First-principles data

Within DFT (PBEsol), CoAg (space group P-6m2) (-1% biaxial strain in the (11-20) plane) is found to have a relative change in the (11-20) interplanar spacing of 0.927 %.
Within DFT (PBEsol), AuCu5I6 (space group P3m1, No. 156) (-1% (11-20) biaxial strain) is found to have a relative change in the (11-20) interplanar spacing of 1.175 %.
CoPd (space group P3m1) (+1% biaxial strain in the (11-20) plane) was studied in DFT (PBE), where its relative change in the (11-20) interplanar spacing equals -0.849 %.
Within DFT (PBE), TiVC2 (space group R-3m, No. 166) (-2% (11-20) biaxial strain) is found to have a relative change in the (11-20) interplanar spacing of 1.142 %.